crystal  system  theory  remark  log10 of the uptake rate ratio of Ru(0001) to Ta₂O₅ at 350 °C
pristine Ru(0001) compared to a-Ta₂O₅ with a surface OH density of 4.7 per nm²  initial uptake of bis(ethylcyclopentadienyl)ruthenium after the inhibitor 3-hexyne (100 Pa; a full layer wherever it stays), precursor at 10 Pa  transition-state theory on optB88-vdW//r2SCAN+rVV10 (no better than guessing on published processes)  r2SCAN+rVV10 missed its lab check on sticking probabilities; first steps on ideal surfaces, not a film's selectivity; one patch of a glass that a learned potential made; the slab has a lower form; this approach missed its lab check on selectivity; uptake on Ru(0001) is rough  -7.8